Computed values

At the rSCAN level, ZrTa2NbN4 (space group Cmmm) (at p = 3 GPa) shows a density of states within about 0.2 eV of the Fermi level of 0.368 states/eV per atom.
At the GW (G0W0 from PBE) level, ScGaAl2N4 (space group P3m1) shows a calculated smallest direct gap of 3.930 eV.
At the optB88-vdW level, Ga2AlP2As (space group P3m1) shows a formation energy of -0.5 eV/atom.
At the DFT-PBE level, Co3Au (space group Pm-3m) (+4.5% uniaxial deformation along [111], cell otherwise fixed) shows a net magnetic moment of 1.3 μB/atom.
According to DFT-PBE, CaMg3O8 (space group R-3) has a formation energy of -1.7 eV/atom.
According to DFT-PBEsol, PbSi5C5Sn (space group P3m1) has a density of 5.242 g/cm³, a mean distance to the nearest neighbour of 1.983 Å, a lattice constant a of 3.165 Å, a lattice constant c of 19.23 Å and a mean distance from the Pb site to its 4 nearest neighbours of 3.072 Å.
At the DFT-r2SCAN level, ordered GeTe0.5Se0.5 (space group R3m) (-3% (0001) biaxial strain) shows a calculated band gap of 0.0 eV.
At the DFT-PBE level, LiAg2 (space group P-62m) (-3.6% uniaxial deformation along [1-100], cell otherwise fixed) (remark: doubtful: the k-mesh, or the interpolation on it, may be too coarse) shows a density of states within about 0.2 eV of the Fermi level of 0.250 states/eV per atom.